Calculated properties

ordered CdSe0.8S0.2(11-20) slab (space group P3m1)
functional: r²SCAN+rVV10
VBM depth below vacuum: 6.08 eV

potassium molybdenum fluoride K2MoF5 (space group C2/c), (100)-oriented surface
functional: r²SCAN+U
VBM depth below vacuum: 4.32 eV

alpha-Ga2O3(0001) slab (space group R-3c)
functional: r²SCAN
VBM depth below vacuum: 7.01 eV

iridarsenite (IrAs2) (space group P21/c), (100)-oriented surface
functional: r²SCAN
VBM depth below vacuum: 5.29 eV

NaGeSbO5 (space group C2/c), (100) surface
functional: r²SCAN+rVV10
VBM depth below vacuum: 6.90 eV

KLaSi(CN2)4 (space group P21212), (001) surface
functional: r²SCAN+rVV10
VBM depth below vacuum: 6.40 eV

monoclinic Dy2O3(20-1) slab (space group C2/m)
functional: r²SCAN+rVV10
remark: 4f levels left out
VBM depth below vacuum: 6.49 eV

CdAsP (space group Pna21), (100) surface
functional: r²SCAN
VBM depth below vacuum: 4.81 eV

cesium tin fluoride Cs2SnF6 (space group P-3m1), (0001)-oriented surface
functional: r²SCAN
VBM depth below vacuum: 8.21 eV

Pb2TeO5(100) slab (space group C2/c)
functional: r²SCAN
VBM depth below vacuum: 5.94 eV

Gd2O2Te (space group I4/mmm), (001) surface
functional: r²SCAN
VBM depth below vacuum: 6.18 eV

Ga2SiTe(110) slab (space group I-42d)
functional: r²SCAN
VBM depth below vacuum: 4.97 eV

Fe2P3O10(010) slab (space group P21/m)
functional: r²SCAN+U
VBM depth below vacuum: 6.16 eV

BiN9(010) slab (space group P-1)
functional: r²SCAN+D4
VBM depth below vacuum: 7.31 eV

ThGeO4 (space group I41/amd), (100) surface
functional: r²SCAN
VBM depth below vacuum: 7.29 eV

ZnSiAsP(102) slab (space group I212121)
functional: r²SCAN
VBM depth below vacuum: 5.44 eV

lanthanum molybdenum oxide La2MoO6 (space group I41/acd), (116)-oriented surface
functional: r²SCAN
VBM depth below vacuum: 6.33 eV

zinc beryllium sulfide Zn3BeS4 (space group R3m), (11-20)-oriented surface
functional: r²SCAN
VBM depth below vacuum: 6.38 eV

rubidium holmium bromide RbHoBr4 (space group C2/c), (110)-oriented surface
functional: r²SCAN+rVV10
remark: 4f levels left out
VBM depth below vacuum: 6.62 eV

sodium tantalum nitride NaTaN2 (space group R-3m), (10-14)-oriented surface
functional: r²SCAN+rVV10
VBM depth below vacuum: 4.27 eV

CdBeSe2 (space group Pna21), (010) surface
functional: r²SCAN
VBM depth below vacuum: 6.13 eV

SrN6(011) slab (space group Fddd)
functional: r²SCAN
VBM depth below vacuum: 6.49 eV

cadmium manganese chloride CdMn2Cl6 (space group P-31m), (0001)-oriented surface
functional: r²SCAN+rVV10
VBM depth below vacuum: 6.93 eV

CaGeN2 (space group I-42d), (110) surface
functional: r²SCAN
VBM depth below vacuum: 4.59 eV